DFT results

formula & space group & case & method & result \\
\hline
La2VIr4Si3 & P-4m2 & 193Ir Mössbauer spectrum & r2SCAN & mean isomer shift against Ir metal 0.80 mm/s \\
PdIrTe6 & R-3 & - & r²SCAN+rVV10 & unscreened plasma energy of free electrons 3.77 eV; least unscreened plasma energy over polarisations 3.25 eV; lowest plasmon 17.93 eV; plasmonic quality −ε1/ε2 at 633 nm 0.29; sunlight absorbed by an opaque piece 36 %; daylight through a 10 nm film 18 % \\
Rb$_6$AmO$_6$ & R$\bar{3}$, rhombohedral & - & r2SCAN & calculated band gap 0.49 eV \\
Sr$_2$CrOsO$_6$ & R$\bar{3}$, rhombohedral & - & HSE06 & calculated band gap 2.23 eV \\
BaMg$_6$In$_6$ & Immm, orthorhombic & - & r2SCAN & resistivity times mean free path along worst axis 25.8 ×10⁻¹⁶ Ω m² \\
NaCuThS$_3$ & Cmcm, orthorhombic & - & r2SCAN & energy above hull 4 meV/atom; cohesive energy 4.90 eV/atom; density 5.06 g/cm³; formation energy with spin-orbit coupling -1.600 eV/atom \\
Ti$_2$IrN & R$\bar{3}$m, rhombohedral & - & r2SCAN & electrons per atom (filled shells, Ti 3d) 2.7; band centre from the Fermi level (filled shells, Ti 3d) -2.99 eV; electrons per atom (filled shells, Ir 5d) 7.9; band centre from the Fermi level (filled shells, Ir 5d) -3.33 eV; electrons per atom (filled shells, N 2p) 4.1; band centre from the Fermi level (filled shells, N 2p) -5.67 eV \\
Mg$_3$Rh$_2$CuIn$_3$ & P$\bar{6}$2m, hexagonal & - & r2SCAN & states at the Fermi level per eV per atom of its element (Rh 4d) 0.49; states at the Fermi level per eV per atom of its element (Cu 3d) 0.059; states at the Fermi level per eV per atom of its element (In 5s) 0.083; states at the Fermi level per eV per atom of its element (In 5p) 0.43 \\
LiAg$_2$(BF$_4$)F$_2$ & P1, triclinic & - & r²SCAN shifted to the HSE06 gap & refractive index at long wavelengths 1.56; electronic permittivity 2.43; refractive index at 589 nm 1.58; birefringence at long wavelengths 0.050; birefringence at 589 nm 0.058; Abbe number 41 \\
TlNiUS$_3$ & Cmcm, orthorhombic & - & r2SCAN & plasma frequency 1.42 eV; rms Fermi velocity 2.65 ×10⁵ m/s; resistivity times mean free path 65.4 ×10⁻¹⁶ Ω m²; lowest plasma frequency 0.27 eV; highest plasma frequency 2.33 eV; resistivity times mean free path along best axis 24.2 ×10⁻¹⁶ Ω m² \\
MgNiCo2O6 & P-1 & - & r²SCAN+U & calculated least direct gap slope with log volume 2.81 eV; log moment slope with log volume 0.71; hydrostatic bulk modulus 98.3 GPa \\
Sr$_6$N$_3$H$_2$Br & P$\bar{3}$m1, trigonal & - & r2SCAN & mean Bader charge (Sr) 1.41 e; mean Bader charge (N) -2.00 e; mean Bader charge (H) -0.80 e; mean Bader charge (Br) -0.84 e \\
CdGa$_2$I$_2$Br$_2$ & C2/m, monoclinic & - & r²SCAN+rVV10 & quadrupole coupling size (Br) 87.7 MHz; highest NQR line (Br) 43.9 MHz \\
Cs$_2$RbMgI$_5$ & Immm, orthorhombic & - & r²SCAN+rVV10 & electron mass (along a) 0.34 m_e; electron mass (along b) 0.40 m_e; electron mass (along c) 0.56 m_e \\
MnH10As4O16 & No. 2 & - & r²SCAN+U+rVV10 shifted to the HSE06 gap & refractive index at 589 nm (at 43° from c) 1.62; refractive index at 589 nm (at 30° from b) 1.66; refractive index at 589 nm (at 33° from a) 1.69 \\
Cs$_3$KTl$_2$Br$_6$ & C2/m, monoclinic & - & r²SCAN+rVV10 & distance to the next valence band 0.01 eV \\
YCu$_3$Co$_4$O$_{12}$ & Im$\bar{3}$, cubic & - & r²SCAN+U shifted to the HSE06 gap & refractive index at long wavelengths 2.76; electronic permittivity 7.62; refractive index at 589 nm 3.12; onset of direct absorption at 1 per μm 2.25 eV; calculated onset above band gap 0.05 eV; onset of direct absorption at 10 per μm 2.69 eV \\
C$_8$H$_{12}$N$_6$O$_3$ & P$\bar{1}$, triclinic & - & HSE06 & calculated least direct gap 4.36 eV; calculated band gap with spin-orbit coupling 4.30 eV \\
CuIn2PS2 & I-4m2 & - & r2SCAN & electron density of states mass 0.073 m_e; effective density of conduction states at 300 K 4.9e+17 per cm³; distance to the next conduction band 1.79 eV; hole mass 0.89 m_e; hole density of states mass 1.3 m_e; effective density of valence states at 300 K 3.6e+19 per cm³ \\
Pd$_5$AgGe$_2$ & Immm, orthorhombic & - & r2SCAN & unscreened plasma energy of free electrons 4.66 eV; least unscreened plasma energy over polarisations 4.13 eV; plasmonic quality −ε1/ε2 at 633 nm 0.32; sunlight absorbed by an opaque piece 38 %; daylight through a 10 nm film 30 %; width of hyperbolic range 0.00 eV \\
SrIn$_2$NpBr$_8$ & P2/m, monoclinic & - & HSE06 & calculated least direct gap 1.33 eV \\
SrPd4Ag2 & I4/mmm & - & r2SCAN & volume 18.3 Å³/atom \\
Fe$_3$Ni$_2$ & P4/mmm, tetragonal & - & r2SCAN & wavelength (dip in reflectance) 410 nm; reflectance (dip in reflectance) 53 % \\
ordered RuI$_{1.5}$Br$_{1.5}$ & Pm, monoclinic & - & r²SCAN+rVV10 & permittivity at 633 nm (ε1) 8.3; permittivity at 633 nm (ε2) 5.3 \\